First-principles data

[PET-OMAD-S (machine-learned potential)] NbMoAl10 (space group R-3): formation energy = -0.24 eV per atom
[GFN1-xTB (tight binding)] Ti2NbMoS8 (space group C2/m): volume = 17.5 Å³ per atom